First-principles data

Compound  Space group  System  Functional  Remark  Result
WSiGe  Pmmn  (010) slab, 8.0 Å thick film  PBEsol  -  N(E) within ~0.2 eV of E_F 0.699 states/eV per atom
TaVC₂  P4/mmm  (110) slab, 10.8 Å thick film  PBEsol  -  N(E) within ~0.2 eV of E_F 0.518 states/eV per atom
Cr₃S₄  C2/m  (001) slab, 15.5 Å thick film  PBEsol  not the ground state  N(E) within ~0.2 eV of E_F 0.517 states/eV per atom; spin polarization near the Fermi level 21.64 %; maximum spin magnetic moment on a single atom 2.602 Bohr magnetons
TiMoS4  Pm  sheet, 1 layer  PBE+D3(BJ)  -  N(E) within ~0.2 eV of E_F 0.545 states/eV per atom
PtPdSi₂  Pmn2₁  (100) slab, 7.1 Å thick film  PBE  -  N(E) within ~0.2 eV of E_F 0.393 states/eV per atom
InAuPdSn  P3m1  (11-20) surface, 4.2 Å film  r2SCAN  doubtful  N(E) within ~0.2 eV of E_F 0.415 states/eV per atom
TaSiC2  P63mc  (10-10) surface, 13.9 Å film  PBEsol  -  N(E) within ~0.2 eV of E_F 0.251 states/eV per atom
MoPI  P63mc  sheet, 5 layers  PBE+D3(BJ)  -  N(E) within ~0.2 eV of E_F 0.337 states/eV per atom